First-principles data

NiRhCa₂Ge₂ in P4̄m2, platinum-for-rhodium substitution (Pt(Rh)), 1 out of 4 by r2SCAN+rVV10 (remark: doubtful: it includes the strain energy of another functional's geometry) → substitution energy -0.12 eV
Ba3MoO6 in C2/m, (010) surface, 6.0 Å film by BEEF-vdW → ionization potential 4.58 eV
Cd7SnS2Se6 in P1, neutral Se-on-S antisite (next to 6 Cd), 32-atom cell, from the pure elements by HSE06 (remark: doubtful: it includes the strain energy of another functional's geometry) → defect formation energy 0.05 eV
Cu₂NiPd(101̄0) surface in R3̄m, film thickness 6.7 Å by r2SCAN (remark: doubtful) → work function 4.72 eV
ZrMgN₂(110) surface in I4₁/amd, film thickness 11.0 Å by HISS → calculated smallest direct gap 2.435 eV
Ga₂IrCr(110) surface in Fm3̄m, film thickness 8.5 Å by PBEsol → work function 4.82 eV
In₂ZnSeS₃ in Cm by PET-OMat-S (machine-learned potential) → shear modulus (Hill average) 20.23 GPa, Young's modulus (Hill average) 51.64 GPa, highest zone-centre vibration of the computed cell 303.1 cm⁻¹, energy of mixing from ZnIn2Se4 and ZnIn2S4 in the P-42m structure 1.553 meV/atom, Poisson's ratio (Hill average) 0.276, longitudinal speed of sound in a polycrystal 3.880 km/s
Hf2ZrS4Se2 in P3m1, Sb substituting for Se (next to 3 Hf), 1 in 8 by r2SCAN+rVV10 (remark: doubtful: it includes the strain energy of another functional's geometry) → substitution energy 2.80 eV